Simulation summary

Hf4SeSTe6 in P3m1, #156 / r²SCAN (remark: doubtful: it includes the strain energy of another functional's geometry) / formation energy from the elements -1.15 eV/atom
Ag2AuGaF6 in C2/m, (010) surface, 4.3 Å film / GGA-PBEsol / IP 6.38 eV
U4Co3PtSn2 in Amm2 / SevenNet-0 (machine-learned potential) / frequency of the highest optical mode at Γ in the computed cell 169.7 cm-1
AuFeSc2 in P4/mmm, #123, neutral Fe-on-Au antisite defect (Fe_Au), 32-atom cell / rev-vdW-DF2 / electronic density of states near the Fermi level (within about 0.4 eV) 0.807 states/eV per atom / spin polarisation in the vicinity of the Fermi level -10.98 % / cell spin magnetic moment 0.901 μB / largest local magnetic moment (spin contribution) 1.088 μB
AuTi4SbN2 in P-6m2, #187, neutral N vacancy (V_N), 32-atom cell, from the pure elements / PET-MAD-S 1.6 (machine-learned potential) / defect formation energy 4.39 eV
Al2AgTi in P4/mmm, #123, neutral Ti-on-Al antisite defect (Ti_Al), 32-atom cell / SCAN+rVV10 / electronic density of states near the Fermi level (within about 0.4 eV) 0.518 states/eV per atom
SrRu2O6 in P-31m, Se substituting for O, 1 in 18 / r²SCAN / a 5.306 Å / lattice constant c 5.195 Å / average of the 2 shortest interatomic distances from the doping site 2.398 Å / relative variation of the volume per atom 3.306 %
AgYTe2 in P-421m, #113 / r²SCAN / calculated energy gap 1.12 eV
Ga2In3P4As in Cm, #8, neutral Cu interstitial (Cu_i), 30-atom cell, from the pure elements / HSE (remark: doubtful: it includes the strain energy of another functional's geometry) / defect formation energy 2.05 eV
PdLi2I6 in P-31m, #162, nanosheet, 1 layer / rev-vdW-DF2 / formation energy from the elements -0.88 eV/atom
ZnNaSeH in R-3m, #166, neutral Na-on-Zn antisite defect (Na_Zn), 32-atom cell, from the pure elements / r²SCAN / defect formation energy 1.55 eV
NiRb2Sb2(100) in Cmcm, #63, 11.0 Å film / HSE (remark: doubtful: it includes the strain energy of another functional's geometry) / γ_surf 0.28 J/m²